* Bi2MnAlO6 [R3]: DFT-PBEsol (remark: doubtful) density of states within about 0.4 eV of the Fermi energy 0.222 states/eV per atom, degree of spin polarisation around EF 98.21 %
* ZrTiN2 [P4/mmm], Vac_Zr^0 defect, 32-atom cell: DFT-PBEsol density of states within about 0.4 eV of the Fermi energy 0.388 states/eV per atom
* Ge2Si3C3Sn2 [P3m1]: DFT-PBEsol density of states within about 0.4 eV of the Fermi energy 0.088 states/eV per atom
* Be3MnCoZn3 [P-4m2]: DFT-PBE density of states within about 0.4 eV of the Fermi energy 0.479 states/eV per atom, degree of spin polarisation around EF 3.13 %, maximum site-projected spin moment 1.957 Bohr magnetons
* Hf2Co3GeSi3 [Amm2]: DFT (LDA) density of states within about 0.4 eV of the Fermi energy 0.642 states/eV per atom
* InAlNSb [R3m], Te_Sb defect, 1 in 7: DFT-PBE density of states within about 0.4 eV of the Fermi energy 0.234 states/eV per atom
* hexagonal diamond tin [P63/mmc], Sb_Sn defect, 1 in 36: DFT-PBEsol density of states within about 0.4 eV of the Fermi energy 0.248 states/eV per atom
* Pb2NbTiO6 [P4/mmm], Bi_Ti defect, 1 in 4: DFT (LDA) density of states within about 0.4 eV of the Fermi energy 0.224 states/eV per atom
* Ru2Pt [Immm], Vac_Pt^0 defect, 27-atom cell: DFT-PBE density of states within about 0.4 eV of the Fermi energy 0.948 states/eV per atom
* Si2CSn [Cm]: DFT-r2SCAN density of states within about 0.4 eV of the Fermi energy 0.159 states/eV per atom
* SiAl7 [P4/mmm], Al_Si^0 defect, 32-atom cell: DFT-PBE density of states within about 0.4 eV of the Fermi energy 0.368 states/eV per atom
* HfZr3N4 [P-1]: DFT-r2SCAN density of states within about 0.4 eV of the Fermi energy 0.310 states/eV per atom
* Mg2CdPI2Cl [P4/mmm]: DFT-r2SCAN (remark: doubtful) density of states within about 0.4 eV of the Fermi energy 0.066 states/eV per atom
* TaIrSi [Pnma], Ga substituting for Si, 12.5% Ga: DFT-PBE density of states within about 0.4 eV of the Fermi energy 0.356 states/eV per atom
* CaPd2P2 [I4/mmm]: DFT-r2SCAN density of states within about 0.4 eV of the Fermi energy 0.360 states/eV per atom
* Pt3CoSi4 [Cmc21]: DFT-PBE density of states within about 0.4 eV of the Fermi energy 0.248 states/eV per atom
* NbWMo2Se8 [Pmm2], Vac_Mo^0 defect (site 2 of 2), 24-atom cell: vdW-DF density of states within about 0.4 eV of the Fermi energy 0.631 states/eV per atom
* CaCuP [P63/mmc], Vac_P^0 defect, 24-atom cell: DFT (LDA) density of states within about 0.4 eV of the Fermi energy 0.331 states/eV per atom
* BaSrCuO3 [Pmmn]: vdW-DF2 density of states within about 0.4 eV of the Fermi energy 0.127 states/eV per atom
* ruthenium diboride [Pmmn], B_i^0 defect, 24-atom cell: DFT (LDA) density of states within about 0.4 eV of the Fermi energy 0.281 states/eV per atom
* LuAl3 [P63/mmc]: rev-vdW-DF2 density of states within about 0.4 eV of the Fermi energy 0.357 states/eV per atom
* ZnCuAl4O8 [F-43m]: PBE+D3(BJ) (remark: doubtful) density of states within about 0.4 eV of the Fermi energy 0.235 states/eV per atom, degree of spin polarisation around EF -78.73 %
* pyrite-type PtSb2 [Pa-3], Bi substituting for Sb, 6.25% Bi: TPSS density of states within about 0.4 eV of the Fermi energy 0.197 states/eV per atom
* TiAu4 [C2/m], Ag_Au defect, 1 in 24: AM05 (remark: doubtful) density of states within about 0.4 eV of the Fermi energy 0.483 states/eV per atom